DFT results

dimer-reconstructed Si(100)-(2×1) surface with each dimer atom capped by one F, etch step (*Si)2(*SiF)Si• + CHF3(g) → (*Si)2(*SiF)SiF + CHF2(g) (the dangling bond taking F from CHF3), surface unit cell of 1.18 nm² | RPBE//r2SCAN+rVV10 (remark: not checked against measurements) | adsorption energy before reaction (negative if bound): 0.18 eV | reaction energy (from the separated reactants to the separated products): -0.19 eV | reaction energy (from the separated reactants to the adsorbed products, before desorption): -0.01 eV | desorption energy of the gaseous product: -0.19 eV
α-cristobalite SiO₂(101) surface with 4.9 single silanols/nm², etch step (*O)SiF3 + MeOH(g) → *OH + SiF3(OCH3)(g) (MeOH breaking the last Si-O back bond; once the site has reacted with 2 HF), 1.63 nm² supercell | RPBE//r2SCAN+rVV10 (remark: not checked against measurements) | adsorption energy before reaction (negative if bound): -0.31 eV | reaction energy (from the separated reactants to the separated products): -0.09 eV | reaction energy (from the separated reactants to the separated products, at the best site found): -0.16 eV | reaction energy (from the separated reactants to the adsorbed products, before desorption): 0.03 eV | desorption energy of the gaseous product: -0.12 eV